When La₂Pa₂O₇ (Fd3̄m, No. 227) is calculated with r2SCAN shifted to the HSE06 gap, the direct-transition absorption coefficient α(589 nm) is 5.5 per μm and the η_max of an ideal 0.5 μm thick solar cell (direct transitions only) is 29.7 %.
When LiBa₂CuH₆ (Fm3̄m, No. 225) is calculated with r2SCAN shifted to the HSE06 gap, the direct-transition absorption coefficient α(589 nm) is 2.5 per μm and the η_max of an ideal 0.5 μm thick solar cell (direct transitions only) is 22.0 %.
We ran r2SCAN shifted to the HSE06 gap on Pb2Tb2O7 (Fd-3m) and found that its direct-transition absorption coefficient α(589 nm) is 0.00 per μm and its η_max of an ideal 0.5 μm thick solar cell (direct transitions only) is 3.5 %.
We ran r2SCAN+rVV10 shifted to the HSE06 gap on SbAs (P2₁3, No. 198) and found that its direct-transition absorption coefficient α(589 nm) is 79 per μm and its η_max of an ideal 0.5 μm thick solar cell (direct transitions only) is 18.3 %.
When CuAlCr₄S₈ (F4̄3m, No. 216) is calculated with r2SCAN shifted to the HSE06 gap, the direct-transition absorption coefficient α(589 nm) is 0.00 per μm and the η_max of an ideal 0.5 μm thick solar cell (direct transitions only) is 17.2 %.
When LiBa₄Pa₃S₁₂ (Im3̄m, No. 229) is calculated with r2SCAN+rVV10 shifted to the HSE06 gap, the direct-transition absorption coefficient α(589 nm) is 0.00 per μm and the η_max of an ideal 0.5 μm thick solar cell (direct transitions only) is 8.9 %.
We ran r2SCAN+rVV10 shifted to the HSE06 gap on K3AuO (Pm-3m) and found that its direct-transition absorption coefficient α(589 nm) is 7.9 per μm and its η_max of an ideal 0.5 μm thick solar cell (direct transitions only) is 29.8 %.
When MgMnCr4Se8 (F-43m) is calculated with r2SCAN shifted to the HSE06 gap, the direct-transition absorption coefficient α(589 nm) is 4.8 per μm and the η_max of an ideal 0.5 μm thick solar cell (direct transitions only) is 14.2 %.
When pyrochlore In₂Ru₂O₇ is calculated with r2SCAN shifted to the HSE06 gap, the direct-transition absorption coefficient α(589 nm) is 9.6 per μm and the η_max of an ideal 0.5 μm thick solar cell (direct transitions only) is 19.4 %.
When CuFeRh₄Se₈ (F4̄3m, No. 216) is calculated with r2SCAN shifted to the HSE06 gap, the direct-transition absorption coefficient α(589 nm) is 42 per μm and the η_max of an ideal 0.5 μm thick solar cell (direct transitions only) is 27.8 %.
When LiScPdGe (F4̄3m, No. 216) is calculated with r2SCAN shifted to the HSE06 gap, the direct-transition absorption coefficient α(589 nm) is 37 per μm and the η_max of an ideal 0.5 μm thick solar cell (direct transitions only) is 16.4 %.
We ran r2SCAN+U+rVV10 shifted to the HSE06 gap on Cs₂AgFeCl₆ (Fm3̄m, No. 225) and found that its direct-transition absorption coefficient α(589 nm) is 0.00 per μm and its η_max of an ideal 0.5 μm thick solar cell (direct transitions only) is 9.7 %.
We ran r2SCAN shifted to the HSE06 gap + SOC on BaPo (Fm3̄m, No. 225) and found that its direct-transition absorption coefficient α(589 nm) is 6.2 per μm and its η_max of an ideal 0.5 μm thick solar cell (direct transitions only) is 16.4 %.
When ordered Cs₀.₈₇₅Na₀.₁₂₅Si (Pa3̄, No. 205) is calculated with r2SCAN shifted to the HSE06 gap, the direct-transition absorption coefficient α(589 nm) is 0.00 per μm and the η_max of an ideal 0.5 μm thick solar cell (direct transitions only) is 16.8 %.
When NbIrCuIn (F4̄3m, No. 216) is calculated with r2SCAN shifted to the HSE06 gap, the direct-transition absorption coefficient α(589 nm) is 86 per μm and the η_max of an ideal 0.5 μm thick solar cell (direct transitions only) is 11.6 %.
When half-Heusler TiIrSb (F4̄3m, No. 216) is calculated with r2SCAN shifted to the HSE06 gap, the direct-transition absorption coefficient α(589 nm) is 0.00 per μm and the η_max of an ideal 0.5 μm thick solar cell (direct transitions only) is 7.1 %.
When NaBaHgAs (F-43m) is calculated with r2SCAN+rVV10 shifted to the HSE06 gap, the direct-transition absorption coefficient α(589 nm) is 46 per μm and the η_max of an ideal 0.5 μm thick solar cell (direct transitions only) is 25.0 %.
We ran r2SCAN shifted to the HSE06 gap on Zn₃MnSe₄ (P4̄3m, No. 215) and found that its direct-transition absorption coefficient α(589 nm) is 0.00 per μm and its η_max of an ideal 0.5 μm thick solar cell (direct transitions only) is 12.8 %.
When NaBa4Re3O12 (Im-3m) is calculated with r2SCAN shifted to the HSE06 gap, the direct-transition absorption coefficient α(589 nm) is 110 per μm and the η_max of an ideal 0.5 μm thick solar cell (direct transitions only) is 28.1 %.
We ran r2SCAN shifted to the HSE06 gap on Er₂CdS₄ spinel and found that its direct-transition absorption coefficient α(589 nm) is 0.16 per μm and its η_max of an ideal 0.5 μm thick solar cell (direct transitions only) is 12.4 %.
When Rb₄MgPu₃O₁₂ (Im3̄m, No. 229) is calculated with r2SCAN shifted to the HSE06 gap, the direct-transition absorption coefficient α(589 nm) is 0.00 per μm and the η_max of an ideal 0.5 μm thick solar cell (direct transitions only) is 14.6 %.
We ran r2SCAN shifted to the HSE06 gap on CuNbF₆ (Fm3̄m, No. 225) and found that its direct-transition absorption coefficient α(589 nm) is 0.59 per μm.
When Cs₂KTiBr₆ (Immm, No. 71) is calculated with r2SCAN+U+rVV10 shifted to the HSE06 gap, the direct-transition absorption coefficient α(589 nm) is 0.00 per μm and the η_max of an ideal 0.5 μm thick solar cell (direct transitions only) is 1.4 %.
When ZnTe is calculated with r2SCAN shifted to the HSE06 gap + SOC, the direct-transition absorption coefficient α(589 nm) is 0.67 per μm and the η_max of an ideal 0.5 μm thick solar cell (direct transitions only) is 18.7 %.
When rock-salt YN (Fm-3m) is calculated with r2SCAN shifted to the HSE06 gap, the direct-transition absorption coefficient α(589 nm) is 18 per μm and the η_max of an ideal 0.5 μm thick solar cell (direct transitions only) is 19.5 %.
When Co₂MnSe₄ (Fd3̄m, No. 227) is calculated with r2SCAN shifted to the HSE06 gap, the direct-transition absorption coefficient α(589 nm) is 15 per μm and the η_max of an ideal 0.5 μm thick solar cell (direct transitions only) is 14.1 %.
We ran r2SCAN shifted to the HSE06 gap on Li₂AgSb (F4̄3m, No. 216) and found that its direct-transition absorption coefficient α(589 nm) is 31 per μm and its η_max of an ideal 0.5 μm thick solar cell (direct transitions only) is 25.4 %.
We ran r2SCAN+rVV10 shifted to the HSE06 gap on Mg3HgPo4 (P-43m) and found that its direct-transition absorption coefficient α(589 nm) is 14 per μm and its η_max of an ideal 0.5 μm thick solar cell (direct transitions only) is 27.5 %.
When Na₆PdCl₈ (Fm3̄m, No. 225) is calculated with r2SCAN shifted to the HSE06 gap, the direct-transition absorption coefficient α(589 nm) is 0.00 per μm and the η_max of an ideal 0.5 μm thick solar cell (direct transitions only) is 4.7 %.
We ran r2SCAN shifted to the HSE06 gap + SOC on Cs₂LiScAt₆ (Fm3̄m, No. 225) and found that its direct-transition absorption coefficient α(589 nm) is 0.00 per μm and its η_max of an ideal 0.5 μm thick solar cell (direct transitions only) is 15.2 %.
We ran r2SCAN shifted to the HSE06 gap on TiCoRuAl (F4̄3m, No. 216) and found that its direct-transition absorption coefficient α(589 nm) is 66 per μm and its η_max of an ideal 0.5 μm thick solar cell (direct transitions only) is 26.2 %.
When BeCr₂S₄ (Fd3̄m, No. 227) is calculated with r2SCAN shifted to the HSE06 gap, the direct-transition absorption coefficient α(589 nm) is 0.00 per μm and the η_max of an ideal 0.5 μm thick solar cell (direct transitions only) is 12.0 %.